formula  system  functional  mixing energy relative to isostructural W2MoS4Se2 and W2MoTe4Se2 sheets [meV per atom]
W2MoTeS3Se2  nanosheet  Stillinger-Weber (force field)  -11.45